Calculated properties

At the PBEsol on HSE06 geometries level, a defect pair of Ge on the Al site and Cl on the O site in alpha-Al2O3 (charge +1, spin 1/2, about C1 symmetry, nucleus: Cl with 3 Al at 2.12 to 2.25 Å and 1 Ge at 2.38 Å, part of the defect, 2.38 Å from the atom with the most spin) (remark: this charge is never the stable one; the isotropic part lacks core polarization; in a test radical the isotropic part was over 25% off the all-electron value) shows an a_iso(³⁵Cl) of 32.2 MHz and an A_aniso(³⁵Cl) (A∥ = A_iso + 2A_aniso) of 10.3 MHz.